Simulation summary

Formula	Case	Functional	Remark	Result
H2O adsorbed on the hydroxylated α-Al2O3 (0001) surface (15.3 bridging OH nm⁻²)	coverage 0.73 per nm², intact	r2SCAN+rVV10	-	closest H···O hydrogen-bonding contact from adsorbate O-H to the acceptor O 1.66 Å; largest change in O-H bond length on adsorption 0.035 Å
amorphous oxide with a metal composition of In:Ga:Zn = 1:3:2	O atom (bonded to 1 In, 1 Ga and 2 Zn at 1.89 to 2.15 Å), defect-free, quenched sample 1	HSE06 on r2SCAN geometries	such values missed their lab check; a learned potential made the glass	¹⁷O NMR quadrupolar coupling parameter C_Q 2.30 MHz